Computed values

compound	space group	case	theory	remark	result
the gas-phase abstraction Ga(CH3)3 + F → Ga(CH2)(CH3)2 + HF	-	-	ωB97M-V//ωB97X-D3(BJ)	this method missed its lab check on activation energies; the saddle lies below the separated products	activation enthalpy at 298 K relative to the separated reactants on the doublet surface -152.7 kJ mol⁻¹
gas-phase dissociation SbCl2(NHtBu)⁺ → SbCl(NHtBu)⁺ + Cl	-	-	ωB97M-V//ωB97X-D3(BJ)	not checked against measurements; the ion is at best metastable	0 K dissociation energy 1.92 eV
gaseous ScCl(NHtBu)	-	name: (tert-butylamido)chloroscandium	ωB97M-V//ωB97X-D3(BJ)	not checked against measurements	adiabatic IP 5.78 eV
amorphous In-Zn-O with In:Zn = 1:5	-	In atom (with a share of the trapped electrons; neighbours O at 2.11, 2.21, 2.21 and 2.57 Å; nearest metal Zn at 2.55 Å; 3.24 Å from the defect) at interstitial H (charge -1; as a hydroxyl; nearest metals Zn at 2.4 Å, Zn at 2.4 Å, Zn at 2.7 Å, Zn at 2.7 Å and Zn at 3.0 Å)	LAK on r²SCAN geometries	such values missed their lab check, which had only other elements; a learned potential made the glass; it may ionize in a larger cell; metals trap two of the electrons, and in HSE06 such forms are almost never as stable as charge +1; includes a lasting rearrangement of the glass	¹¹⁵In nuclear quadrupole coupling constant (C_Q) -329 MHz; η (EFG) 0.51
Si–O bond cleavage in Si(OH)2F-OSi(OH)3 (a cluster model of SiO2) by H3PO4 in aqueous solution	-	microsolvated by 2 extra waters, 1 mol/L etchant, associative route	LC-ωPBE-D3(BJ)/SMD//B3LYP-D4	this method missed its lab check	Gibbs energy of activation at 25 °C taken as the largest increase from the reactants or any preceding minimum 47.7 kJ mol⁻¹; log₁₀(k_TST/s⁻¹) per bond (25 °C, [etchant] = 1 M) 4.4
sinoite (Si2N2O)	-	O-on-N antisite (O_{N}), net spin moment: 1 μB for charge -2, 0 μB for charge -3	DFT-HSE06	one charge is never the lowest (negative U); such values missed their lab check	ΔE_rel at q = -2, initial geometry q = -3 1.77 eV; ΔE_rel at q = -3, initial geometry q = -2 1.30 eV
monoclinic HfO2	P21/c	C on O's site next to La on Hf's site, on the O site with 4 Hf neighbours at a mean 2.20 Å, net spin 1 μB at charge 0 and 0 μB at charge -1	DFT-r2SCAN	such values missed their lab check	emission FWHM at 0 K for electron capture in charge state 0 0.50 eV
amorphous In-Ga-Zn oxide (In:Ga:Zn = 1:1:4)	-	O atom (bonded to 1 In and 3 Zn; 2.78 Å from the defect) at an O vacancy (charge +2; the missing O was bonded to 1 In and 3 Zn; nearest metals Zn at 1.8 Å, Zn at 2.0 Å, Zn at 2.2 Å, In at 2.4 Å and Ga at 3.5 Å)	LAK on r²SCAN geometries	such values missed their lab check; a learned potential made the glass	C_Q (e²qQ/h) of ¹⁷O 3.45 MHz
the aqueous reaction H2O2 + H16Ge10O2 (SMILES [OH][Ge]1([OH])[GeH]2[GeH2][GeH]3[GeH2][GeH]([GeH2]2)[GeH2][GeH]1[GeH2]3) → H2O + H16Ge10O3 (SMILES [OH][Ge]1([OH])[O][GeH]2[GeH2][GeH]3[GeH2][GeH]([GeH2]2)[GeH2][GeH]1[GeH2]3)	-	undissociated molecules at 1 mol/L in pure water, no explicit solvent	ωB97M-V/C-PCM//B3LYP-D4	checked against only a few measurements	Gibbs free energy of reaction at 25 °C -350.6 kJ mol⁻¹
HF adsorbed on the Ru(0001) surface precovered with 13.8 × 10^14 O atoms/cm²	-	in-plane cell area 1.02 nm²	rev-vdW-DF2	-	net atoms-in-molecules (AIM) charge of the adsorbate -0.02 e; ΔΦ_ads 0.37 eV; highest-frequency harmonic mode of the adsorbate 3677 cm^-1
dication [Zn(C6H5N3)2(H2O)4]²⁺ in water	-	octahedral, singlet, ligand bound by 2 ring N, protonated at ring N ×2; ligand, in any protonation state: benzotriazole	B3LYP-D4/C-PCM with no outer waters	-	r(Zn–N_ring) 2.120 Å; d(Zn–OH2) 2.164 Å
single adatom of Cu at a step of type A (square microfacet) on Re(0001)	-	-	transition-state theory on RPBE with r²SCAN+rVV10's prefactor	the same calculation in r2SCAN+rVV10 missed its lab check on barriers	jump rate per path over the step edge to the lower terrace at 25 °C 6.6e+07 s⁻¹; jump rate per path over the step edge to the lower terrace at 100 °C 5.4e+08 s⁻¹; jump rate per path over the step edge to the lower terrace at 250 °C 6e+09 s⁻¹; jump rate per path over the step edge to the lower terrace at 400 °C 2.3e+10 s⁻¹